DFT results

Calculations on monoclinic Os$_4$Al$_{13}$ [C2/m, No. 12] with r2SCAN meta-GGA yield a bulk modulus of 160 GPa.
Calculations on orthorhombic CaIrGa$_2$Al$_2$ [Pmma, No. 51] with r2SCAN meta-GGA yield a mean Bader basin volume (Ca) of 13.9 Å³, a mean Bader basin volume (Ir) of 32.8 Å³, a mean Bader basin volume (Ga) of 21.3 Å³ and a mean Bader basin volume (Al) of 10.3 Å³.
Calculations on Mn4FeZnN2 [P-6m2] with r2SCAN meta-GGA yield a mean Bader basin volume (Mn) of 10.5 Å³, a mean Bader basin volume (Fe) of 14.6 Å³, a mean Bader basin volume (Zn) of 15.6 Å³ and a mean Bader basin volume (N) of 9.5 Å³.
With r2SCAN+U, we obtain for Sr3ScV2O9 [P-3m1] a mean Bader basin volume (Sr) of 15.6 Å³, a mean Bader basin volume (Sc) of 7.8 Å³, a mean Bader basin volume (V) of 6.3 Å³ and a mean Bader basin volume (O) of 12.4 Å³.
With r2SCAN+rVV10, we obtain for tetragonal CaSb$_2$P [P4mm, No. 99] a volume of 27.9 Å³/atom.
Calculations on the 119Sn Mössbauer spectrum of Mn5SnO8 [P1] with r2SCAN meta-GGA yield a mean isomer shift against CaSnO3 or SnO2 of 0.75 mm/s.
With r2SCAN meta-GGA, we obtain for tetragonal Ca$_2$MgAu$_3$Al$_4$ [P-4m2, No. 115] a quadrupole coupling size (Mg) of 3.26 MHz and a highest NQR line (Mg) of 0.978 MHz.
Calculations on monoclinic KPbPu$_2$Cl$_8$ [P2/m, No. 10] with r2SCAN+U yield a field gradient Vzz (K) of 0.50 ×10²¹ V/m², a field gradient's asymmetry (K) of 0.99, a quadrupole coupling size (K) of 0.722 MHz, a highest NQR line (K) of 0.416 MHz, a field gradient Vzz (Pb) of 13.3 ×10²¹ V/m² and a field gradient's asymmetry (Pb) of 0.03.
Calculations on orthorhombic SrPd$_5$Bi$_2$ [Immm, No. 71] with r2SCAN meta-GGA yield a field gradient Vzz (Sr) of 4.63 ×10²¹ V/m², a field gradient's asymmetry (Sr) of 0.07, a quadrupole coupling size (Sr) of 34.1 MHz, a highest NQR line (Sr) of 5.69 MHz, a field gradient Vzz (Bi) of -38.9 ×10²¹ V/m² and a field gradient's asymmetry (Bi) of 0.90.
Calculations on orthorhombic SrNi$_3$B [Imma, No. 74] with r2SCAN meta-GGA yield a formation energy of -0.21 eV/atom.
With r2SCAN meta-GGA, we obtain for cubic Zr$_3$Zn$_3$N [Fd-3m, No. 227] a states at the Fermi level of 0.54 per eV per atom.
With r2SCAN shifted to the HSE06 gap, we obtain for Tutton salt K$_2$Mg(SeO$_4$)$_2$·6H$_2$O an onset of direct absorption at 1 per μm of 6.80 eV, a calculated onset above band gap of 0.55 eV, an onset of direct absorption at 10 per μm of 7.36 eV, a direct absorption at 589 nm of 0.00 per μm and an efficiency of an ideal solar cell 0.5 μm thick by direct absorption of 0.0 %.